Simulation summary

We ran r2SCAN on CaRu2GeN (Cmcm) and found that its single-crystal elastic constant C44 is 61.5 GPa, its single-crystal elastic constant C55 is 73.2 GPa and its single-crystal elastic constant C66 is 65.8 GPa.
We ran r²SCAN+rVV10 on La4SiSbTe2 (P2/m) and found that its single-crystal elastic constant C46 is 20.4 GPa.